Simulation summary

r2SCAN+rVV10 predicts that rock salt Zn0.67Mg0.33O with Se on 8.33% of the anion sites (cell and ions relaxed to zero stress, single Zn32Mg16O44Se4 SQS cell) has an effective coordination number of Se of 5.8 and a mean Se bond length of 2.454 Å.